Computed values

With r2SCAN, we obtain for silver at the Σ11 (332)[11̄0] symmetric tilt boundary of body-centered cubic Mo (substitutional at the most open Mo site, one solute per 0.93 nm²) (remark: this method missed its lab check) a segregation energy from a substitutional site in bulk Mo (negative if bound) of -0.81 eV.